First-principles data

When interstitial K in beta-K2CO3 (C2/c) is calculated with r2SCAN with HSE06 band edges (remark: further charges may be stable), the number of unpaired spins in charge state +1 is 0.00 and the number of unpaired spins in charge state 0 is 1.
We ran r2SCAN with HSE06 band edges on Ta vacancy in Li4TaNb3O12 (R3) and found that its number of unpaired spins in charge state +1 is 0.00, its number of unpaired spins in charge state 0 is 1 and its number of unpaired spins in charge state -5 is 0.00.
When the V$_{H}$ defect in calcium closo-dodecaborate (C2/c) (frac. coords [0.23, 0.46, 0.4], Wyckoff symbol 8f) is calculated with r2SCAN with HSE06 band edges (remark: further charges may be stable), the number of unpaired spins in charge state +1 is 0.00, the number of unpaired spins in charge state 0 is 1 and the number of unpaired spins in charge state -1 is 0.00.
We ran r2SCAN with HSE06 band edges on the Li$_{Ca}$ defect in BaCa$_{2}$MgSi$_{2}$O$_{8}$ (P$\bar{3}$) (remark: further charges may be stable) and found that its number of unpaired spins in charge state 0 is 1 and its number of unpaired spins in charge state -1 is 0.00.